First-principles data

D0a MoNi3 | DFT (PBEsol) | incompressibility 260 GPa
Ag2HgSnTe4 [I-4, no. 82] | Meep, on r2SCAN with the gap of HSE06 | wire-grid PER at 365 nm 16.5 dB | wire-grid polarizer transmittance at 365 nm 71 %